First-principles data

monoclinic HfO2(-111) hydroxylated to 2.3 OH/nm² at terminal sites and 2.3 OH/nm² at bridging sites, reaction O-H* + Ru(EtCp)2 → O-Ru(EtCp)* + EtCpH (Ru(EtCp)2 = bis(ethylcyclopentadienyl)ruthenium), 1.31 nm² cell by rev-vdW-DF2//r2SCAN+rVV10 (remark: r2SCAN+rVV10 missed its lab check on barriers) → reaction barrier from the adsorbed state 1.98 eV, transition-state energy relative to the separated reactants 1.11 eV